First-principles data

[r2SCAN+rVV10] Mg (0001) in contact with corundum-structured Al₂O₃ (0001) (remark: this method failed its lab check): work of separation = 1.34 J/m², work of adhesion (at most twice the metal's surface energy) = 1.33 J/m², contact angle = 0 degrees
[r2SCAN+rVV10] In (101) in contact with tetragonal zirconia-structured HfO₂ (101) (remark: this method failed a lab check: a work of adhesion's change between two substrates): work of separation = 0.54 J/m², work of adhesion (at most twice the metal's surface energy) = 0.54 J/m², contact angle = 88 degrees